r²SCAN+SOC predicts that lead at the aluminum position (site 3 of 3) in tetragonal Al5 Ni4 Ru1 (space group P4/mmm) (1 out of 20) has a density of states within about 0.4 eV of the Fermi level of 0.434 states/eV per atom.

r²SCAN gives a neutral platinum vacancy defect (site 4 of 5) in tetragonal Ni1 Pt14 V1 (space group P4/mmm) (32-atom supercell) (remark: doubtful) a density of states within about 0.4 eV of the Fermi level of 1.074 states/eV per atom and a net spin moment of the cell of 4.071 μB.